First-principles data

compound	case	functional	remark	result
amorphous Si3N4 with 4.3 NH2 and 4.3 NH per nm²	reaction [CH2O3S]H* + RuO4 → [CH2O3S]ORuO2(OH)* at a full inhibitor layer of methanesulfonic acid (bound by MeSO3H + NH2* → CH3SO3* + NH3; 3.4 per nm²), less one molecule per cell,, 1.16 nm² cell, gas at 10 Pa	transition-state theory on optB88-vdW//r²SCAN+rVV10	not checked against measurements; an unconfirmed saddle; its edge-sharing tetrahedra may be unusually reactive; one patch of a glass that a learned potential made; the slab has a lower form; with estimated vibrations	Arrhenius activation energy at 250 °C, relative to the adsorbed state 1.29 eV; log10(k/s⁻¹) from the adsorbed state at 250 °C -0.9; log10 k_r (reverse reaction, k_r in s⁻¹) at 250 °C -0.8; log10 of the reaction probability at 250 °C -9.9
Si(001)-(2×1):Cl with a single C atom directly beneath the reaction site	reaction SiH4(g) + Cl* → H* + SiH3Cl(g) (exchange with a surface group; the two bonds swap partners) at a surface Si atom, surface cell area 2.36 nm²	transition-state theory on rev-vdW-DF2//r²SCAN+rVV10	not checked against measurements	log10 of the reaction rate per free site in s⁻¹ from the gas at 1 Torr and 400 °C -7.7; log10 of the reaction rate per free site in s⁻¹ from the gas at 1 Torr and 600 °C -5.3; log10 of the reaction rate per free site in s⁻¹ from the gas at 1 Torr and 800 °C -3.7; log10 of the reaction rate per free site in s⁻¹ from the gas at 1 Torr and 1000 °C -2.7
thermal ALD of Ru on Ru(0001) from Ru(Me-amd)2(CO)2, then N2O	doses: 10 Pa for 2 s then 100 Pa for 10 s, with 5 s purges, Me-amd: N,N'-dimethylacetamidinate	a mean-field microkinetic model on r²SCAN+rVV10//rev-vdW-DF2 (worse than guessing on published processes)	this model missed its lab check; the model has no sink for the precursor's carbon, so any that stays limits growth; self-limited growth, with solid C favoured	net growth per cycle (GPC) of Ru at 300 °C 3.1 atoms/nm²
Cl-covered GaAs(110) at a coverage of 3.0 Cl atoms/nm², starting from the clean surface	reaction HCl(g) → Cl(surface) + 1/2 H2(g), surface unit cell of 1.35 nm²	r²SCAN+rVV10	this method missed its lab check on metals; a rebuilt layer, which a real surface needn't reach	mean reaction energy between zero coverage and this coverage -0.87 eV
amorphous Al₂O₃ surface with an OH density of 7.2 nm⁻²	reaction O-[C2H6ClSi]* + MoCl5 → O-MoCl4* + [C2H6ClSi]Cl at a full inhibitor layer of dichlorodimethylsilane (bound by SiMe2Cl2 + H* → SiC2H6Cl* + HCl; 3.6 per nm²), less one molecule per cell,, 1.11 nm² surface unit cell	r²SCAN+rVV10	an unconfirmed saddle; one patch of a glass that a learned potential made; the slab has a lower form	d_TS(Si–Cl), reacting atoms 2.29 Å; d_TS(Mo–O), reacting atoms 1.94 Å; d_TS(Si–O), reacting atoms 1.94 Å; d_TS(Mo–Cl), reacting atoms 2.49 Å
dissociative attachment (e + Cu(OAc) → OAc⁻ + Cu, gas phase)	-	r²SCAN-D4//ωB97X-D3(BJ)	not checked against measurements	0 K thermochemical threshold energy 0.28 eV
initially bare Si0.5Ge0.5(100), with buckled dimers (p(2×2)), after adsorbing 9.8 Br per nm²	surface unit cell of 1.23 nm²	r²SCAN+rVV10	a rebuilt layer, which a real surface needn't reach; one random arrangement of the alloy	mean q_Bader(Si) before modification, lifted surface Si bonded to 3 added Br atoms -0.06 e; mean q_Bader(Si) after modification, lifted surface Si bonded to 3 added Br atoms 1.94 e; avg. Si–Ge backbond length, pre-modification (only bonds left intact, raised surface Si with 3 added Br attached) 2.461 Å; average length of the remaining back bonds to Ge on the modified surface, for lifted surface Si binding 3 added Br 2.494 Å
Ni substituting for Al at the Σ5 (310)[001] symmetric tilt grain boundary in CsCl-type RuAl	1.18 solute atoms per nm²	PBEsol + Landauer transport	the same calculation in r2SCAN missed its lab check on pure metals' clean boundaries; what a magnetic solute adds depends strongly on the functional; the functionals differ on the solute's moment; may not be converged; its magnetic state is unsure	additional specific resistance due to the solute 0.030 fΩ m²; RA product 2.27 fΩ m²; average probability of electron reflection 74.9 %; area-normalised Landauer conductance, G/A 0.3294 ×10¹⁵ S/m²
the reaction SiHF2* → SiHF* + F* on Mo(111)	-	harmonic transition-state theory on r²SCAN+rVV10//rev-vdW-DF2	the same calculation in rev-vdW-DF2 missed its lab check on barriers	decadic logarithm of the forward rate coefficient in s⁻¹ at 200 °C 8.1; decadic logarithm of the forward rate coefficient in s⁻¹ at 300 °C 9.0; decadic logarithm of the forward rate coefficient in s⁻¹ at 400 °C 9.7; log10 of the reverse reaction rate per site in s⁻¹ at unit coverages and 300 °C 8.3
polar orthorhombic (space group No. 29) ZrO₂ co-substituted with Al (12.5% of cation sites) and Si (6.25% of cation sites) plus compensating O-site vacancies (3.12% of O sites)	fully relaxed, single Zr₂₆Al₄Si₂O₆₂ SQS	r²SCAN+rVV10	the polar phase is strongly distorted	crystal density 5.531 g/cm^3
low-density amorphous InGaZnO₄ (4.75 g/cm³)	Ga atom (bonded to 5 O; 3.58 Å from the defect) at an O vacancy (charge +2; the missing O was bonded to 3 In; nearest metals In at 2.3 Å, In at 2.5 Å, In at 2.7 Å, Ga at 3.2 Å and Ga at 3.6 Å)	DFT (r2SCAN)	not checked against measurements; a learned potential made the glass; without the cell's charged background, about 0.2 eV higher per unit of positive charge; with the core hole its sign may differ	initial-state Ga 1s binding energy relative to the average for gallium in the defect-free film -0.05 eV; initial-state ΔBE(Ga 1s) vs. the same atom without the defect 0.27 eV
reaction of [ZrF₃(OH)(H₂O)₄] with HF in water to give [ZrF₄(H₂O)₄] and H₂O	-	LC-ωPBE-D3(BJ)/SMD//B3LYP-D4 with no outer waters	not checked against measurements, and ωB97M-V/SMD's mean absolute error on binding constants is 8.1 log units	common logarithm of the reaction equilibrium constant at 25 °C 10.8